Computed values

Calculations on H2O2(ad) → OOH(ad) + H(ad) on Mo(110) with toluene precoverage 1.1 nm⁻² (1.75 nm² cell) with optB88-vdW//rev-vdW-DF2 (remark: the same calculation in rev-vdW-DF2 missed its lab check on clean surfaces' barriers; only an estimate, as no saddle converged; a reactant or product has no intact minimum) yield an energy of the transition state relative to the gas-phase reactant of -0.83 eV. With rev-vdW-DF2, we obtain for the reaction Ru(C6H6)(chd)* → Ru(chd)* + C6H6* on Ru(10-15) precovered with 1.2 chd per nm² (1.69 nm² cell, chd: 1,3-cyclohexadiene) (remark: this method missed its lab check on clean surfaces' barriers; DFT didn't follow the whole path) an energy of the transition state relative to the gas-phase reactant of -3.06 eV. Calculations on the reaction Rh(EtCp)(cod)* → Rh(EtCp)* + cod* on Rh(111) precovered with 10.2 H per nm² (1.57 nm² cell, cod: 1,5-cyclooctadiene) with rev-vdW-DF2 (remark: this method missed its lab check on clean surfaces' barriers; any barrier to entering the layer is left out; DFT didn't follow the whole path) yield an energy of the transition state relative to the gas-phase reactant of 0.09 eV. Calculations on NH3* → NH2* + H* on Ir(111) precovered with 1.9 hfac nm⁻² (1.61 nm² cell, hfac: hexafluoroacetylacetonate) with optB88-vdW//rev-vdW-DF2 (remark: the same calculation in rev-vdW-DF2 missed its lab check on clean surfaces' barriers; any barrier to entering the layer is left out) yield an energy of the transition state relative to the gas-phase reactant of 0.09 eV. Calculations on the reaction Al(CH3CH(CH2)CH3)3* → Al(CH3CH(CH2)CH3)2* + CH3CH(CH2)CH3* on Al/Cu-terminated θ-CuAl2(101) with RPBE//rev-vdW-DF2 yield an energy of the transition state relative to the gas-phase reactant of 0.68 eV.